Task: estimate the HSE06+BSE result for Ba2GaNbO6 [Fm-3m] (+1.5% biaxial strain in the (111) plane).
Answer: binding energy of the lowest direct exciton 0.767 eV and refractive index at 589 nm with excitons 2.283

Q: What does HSE06+BSE give for SrCaHgF$_{6}$ [Imm2]?
A: The binding energy of the lowest direct exciton is 1.723 eV and the refractive index at 589 nm with excitons is 1.656.

Q: What does G0W0+BSE give for YHBrI [P6$_{3}$mc]?
A: The binding energy of the lowest direct exciton is 0.424 eV and the refractive index at 589 nm with excitons is 2.249.

Q: What does HSE06+BSE give for RbK2Cu3Cl6 [C2/m, #12]?
A: The binding energy of the lowest direct exciton is 2.575 eV.

Task: estimate the HSE06+BSE result for CdSnCl6 [R-3].
Answer: binding energy of the lowest direct exciton 0.699 eV, energy of the lowest bright exciton 2.720 eV and refractive index at 589 nm with excitons 2.161

Task: estimate the HSE06+BSE result for CdSiF$_{6}$ [Fm$\bar{3}$m] (at 16 GPa).
Answer: binding energy of the lowest direct exciton 2.065 eV and refractive index at 589 nm with excitons 1.428

Q: What does HSE06+BSE give for LuCuO$_{2}$ [P6$_{3}$/mmc] (remark: doubtful)?
A: The binding energy of the lowest direct exciton is 0.836 eV and the refractive index at 589 nm with excitons is 2.354.

Q: What does HSE06+BSE give for BeO (beryllium oxide) [F$\bar{4}$3m] (-3% biaxial strain in the (001) plane)?
A: The binding energy of the lowest direct exciton is 0.639 eV, the energy of the lowest bright exciton is 9.068 eV and the refractive index at 589 nm with excitons is 1.820.
In experiments on unstrained BeO (P63mc), the refractive index is 1.679 (extrapolated to infinite wavelength). In experiments on unstrained BeO (wurtzite, P63mc), the exciton binding energy is 175 meV.

Task: estimate the HSE06+BSE result for AlB$_{2}$N$_{3}$ [Cmc2$_{1}$] (+1% biaxial strain in the (001) plane).
Answer: binding energy of the lowest direct exciton 0.423 eV and refractive index at 589 nm with excitons 2.170

Task: estimate the HSE06+BSE result for Rb$_{3}$WO$_{3}$F$_{3}$ [R3] (+3% shear strain between [1-100] and [11-20]).
Answer: binding energy of the lowest direct exciton 3.292 eV, energy of the lowest bright exciton 4.318 eV and refractive index at 589 nm with excitons 1.675

Task: estimate the G0W0+BSE result for CaTiO$_{3}$ (calcium titanate) [R3c].
Answer: binding energy of the lowest direct exciton 0.692 eV, energy of the lowest bright exciton 4.627 eV and refractive index at 589 nm with excitons 2.249
Measurements on CaTiO3 (Pnma) find a refractive index of 2.35 (at 589 nm).

Task: estimate the G0W0+BSE result for CsIF$_{6}$ (cesium hexafluoroiodate(V)) [R$\bar{3}$] (+2% biaxial strain in the (10-10) plane).
Answer: binding energy of the lowest direct exciton 2.368 eV, energy of the lowest bright exciton 5.083 eV and refractive index at 589 nm with excitons 1.572